Simulation summary

When an unsupported 12-cation-layer (101) slab cleaved from ferroelectric o-ZrO$_2$ (Pca21) (c-axis polarization, per 37 Å² cell: 1 extra F⁻ on the positive side, 1 F in place of O on the negative side) is calculated with r²SCAN on r²SCAN+rVV10 geometries (remark: not checked against measurements; rough, as the bare film leaves this phase), the energy change from the bare film (per pair of charges put on the faces, taking up HF and giving off H2O, negative if favorable) is -3.964 eV.
We ran PBEsol on r²SCAN+rVV10 geometries on an unsupported 3-cation-layer (111) slab cleaved from ferroelectric o-Hf$_{0.5}$Zr$_{0.5}$O$_2$ (Pca21) (4 H$_2$O adsorbed for every 45 Å² of each face, alternately stacked Hf and Zr planes, polar direction parallel to c) (remark: the same calculation in r2SCAN+rVV10 missed its lab check; includes the effect of the field from its faces' net charge) and found that its energy change from the bare film (per H2O taken up, negative if favorable) is -1.151 eV.